Within HSE06 + SOC, n-type carriers in Ag2MgScF7 (space group Imm2) is found to have a Seebeck coefficient at 900 K (doping 1e+18 per cm³) of -573 μV/K, a Seebeck coefficient at 900 K (doping 1e+19 per cm³) of -376 μV/K and a Seebeck coefficient at 900 K (doping 1e+20 per cm³) of -188 μV/K.
Within r²SCAN, EuCuO2 (space group R-3m) is found to have a mean phonon frequency of 274 cm-1, a Debye temperature of the mean phonon frequency of 525 K, a widest phonon gap of 186 cm-1, a zero point energy of 50.9 meV/atom and an isochoric specific heat at 298 K of 0.337 J/(g K).
Cs2P2S6 (space group Immm) (T = 300 K) was studied in r2SCAN+rVV10, where its lattice thermal conductivity equals 0.78 W/(m K), its isotopically pure lattice thermal conductivity equals 0.79 W/(m K), its lattice thermal conductivity in 100 nm grains equals 0.66 W/(m K), its lattice thermal diffusivity equals 0.64 mm²/s, its isochoric heat capacity equals 1.22 MJ/(m³ K) and its heat capacity weighted anharmonic linewidth percent of frequency equals 4.3.
Within r²SCAN, SrB4S7 (space group Pmn21) (remark: signs depend on the cell's orientation) is found to have a Pockels coefficient (r33) of 1.88 pm/V, a Pockels coefficient (r51) of -1.01 pm/V, a Pockels coefficient (r23) of -0.65 pm/V, a Pockels coefficient (r42) of -0.37 pm/V and a Pockels coefficient (r13) of -0.34 pm/V.